Simulation summary

* geversite (platinum diantimonide), (111) slab, 3.7 Å film: PBE (remark: doubtful: it includes the strain energy of another functional's geometry) γ_surf 0.49 J/m²
* Ga3Al2P2As3 (R3m), (11-20) surface, 4.0 Å film: PBE+D3 (remark: doubtful: it includes the strain energy of another functional's geometry) γ_surf 0.71 J/m²
* Ga₂AsCl (#31), (100) slab, 4.0 Å film: r2SCAN (remark: doubtful: it includes the strain energy of another functional's geometry) γ_surf 0.19 J/m²
* alpha-elemental iron, (001) slab, 7.0 Å film: MEAM (force field) γ_surf 2.51 J/m²; vs lab value: Fe (Im-3m): mean surface energy 2.17 J/m²
* NiCoMoSi₃ (#160), (112̄0) slab, 3.8 Å film: PBEsol γ_surf 1.92 J/m²
* Ni2In3 (P-3m1), (0001) surface, 5.3 Å film: WC (remark: doubtful: it includes the strain energy of another functional's geometry) γ_surf 1.13 J/m²
* RhPt (R-3m), (11-20) surface, 9.5 Å film: CHGNet 0.3.0 (machine-learned potential) γ_surf 1.54 J/m²
* CrS₂ (chromium disulfide) (#122), (110) slab, 5.4 Å film: LDA (remark: doubtful: the cells may differ in a second way, such as a distortion that only some of them made, so their differences needn't come from the stated change) γ_surf -0.01 J/m²
* wurtzite AlAs (P63mc), (10-10) surface, 10.4 Å film: LDA γ_surf 0.79 J/m²
* Ga₃PAs₂ (#186), (101̄0) slab, 6.8 Å film: PET-MAD-S 1.6+D3(BJ) (machine-learned potential) γ_surf 0.77 J/m²
* ordered Cd₀.₅Zn₀.₅Se (#156), (112̄0) slab, 4.1 Å film: PBEsol γ_surf 0.27 J/m²
* Lu2Pd2In (P4/mbm), (100) surface, 3.8 Å film: optB88-vdW (remark: doubtful: it includes the strain energy of another functional's geometry) γ_surf 1.49 J/m²
* Cu₄Pt (#166), (101̄1) slab, 6.8 Å film: MEAM (force field) γ_surf 1.43 J/m²
* NiSeS (P21/c), (001) surface, 11.4 Å film: PBEsol γ_surf 0.36 J/m²
* TaNbN2 (Imm2), (100) surface, 8.9 Å film: vdW-DF-C09 (remark: doubtful: it includes the strain energy of another functional's geometry) γ_surf 3.70 J/m²
* rock salt zirconium(IV) carbide (#225), (001) slab, 4.7 Å film: LDA (remark: doubtful: it includes the strain energy of another functional's geometry) γ_surf 2.02 J/m²; vs lab value: ZrC (Fm-3m): mean surface energy 0.9 J/m²